First-principles data

With r2SCAN meta-GGA, we obtain for Ca on Al's site in GaAl7N8 in Cm (an ordered alloy, on the 2a site with 4 N neighbours at a mean 1.90 Å) a net atomic charge of Ca from Bader analysis, defect charge state -1 of 1.41 e.